DFT results

According to HISS, V2Ti2C3N [R-3m] has a DOS within ~0.2 eV of E_F of 0.295 states/eV per atom. According to PBEsol, SrPb4O5 [C2/m] has an enthalpy of formation of -1.37 eV per atom. According to rev-vdW-DF2, HgP2 [P63/mmc] (+2% biaxial strain in the (0001) plane) has a strain energy per atom of 6.676 meV/atom and an average in-plane stress (tensile positive) of 2.240 GPa. At the PBEsol level, MnFe3 [P4/mmm] shows a DOS within ~0.4 eV of E_F of 1.089 states/eV per atom, a spin polarization near the Fermi level of 40.60 %, a maximum site-projected spin moment of 2.314 μB and a relative energy vs. Fm-3m ordering of -16.09 meV/atom. At the MACE-MPA-0 (machine-learned potential) level, CaSr2BN3 [P4/mmm] shows a bulk modulus of 75 GPa. According to HSE06, PbCd2SiP4 [I-42m] has a calculated direct gap E_g,dir of 0.263 eV. At the r²SCAN+rVV10 level, SnPdSe4 [C2/m] (started as P-1) shows a crystallographic density D_x of 6.416 g/cm³, an average nearest-neighbor distance of 2.555 angstrom, a lattice parameter along the a axis of 11.62 angstrom, a b lattice parameter of 3.784 angstrom, a lattice parameter c of 6.480 angstrom and a β angle of the conventional unit cell of 100.7 deg. At the PBEsol level, MnPt3Ni12 [P4/mmm] shows a mean atomic volume of 11.5 Å^3/atom. At the PBEsol level, ScTlSe2O8 [P-3m1] shows an enthalpy of formation of -1.37 eV per atom. According to PET-OMat-S (machine-learned potential), Rh3Mn2In [P4/mmm] has a C44 of 87.81 GPa, an isotropic Poisson ratio (VRH) of 0.301, a polycrystalline longitudinal elastic wave velocity v_l of 5.024 km s⁻¹, a transverse sound velocity v_t of the polycrystalline aggregate of 2.680 km s⁻¹ and a θ_D^el of 361.4 K. According to PBEsol, VLaO3 [C2/m] (remark: doubtful: it relaxed to a cell whose proportions differ from the given one's by over 8%) has a DOS within ~0.2 eV of E_F of 0.748 states/eV per atom and a maximum site-projected spin moment of 1.087 μB. Experimentally, VLaO3 (phase not stated) has an ordered moment of 1.31 μB (for V, 4.2 K). According to HSE06+D3(BJ), C13H10N4Te5 [C2] (remark: doubtful) has an electron effective mass of 3.59 m₀. According to r2SCAN, orthorhombic tridymite (SiO2) [C2221] (-1% uniaxial strain along [100]) (remark: doubtful) has a harmonic mean of the directional hole effective masses of 2.495 m₀. At the HSE06 level, Cr2B [I4/mcm] (at 3 GPa) shows a calculated energy band gap of 0.00 eV. As measured, Cr2B (tetragonal, I4/mcm) at ambient pressure has a band gap of 0 eV (metallic, no gap). At the PBEsol level, CuNi2Rh4Co [P4mm] (remark: without LO-TO splitting) shows a highest-frequency Γ mode without LO–TO splitting of 271 1/cm. At the HSE06 level, SbGaO2Se [P4mm] (+1.5% biaxial strain in the (001) plane) shows a calculated direct gap E_g,dir of 2.389 eV, a median optical excitation energy of 5.513 eV, a strain energy per atom of 5.394 meV/atom and an average in-plane stress (tensile positive) of 3.571 GPa.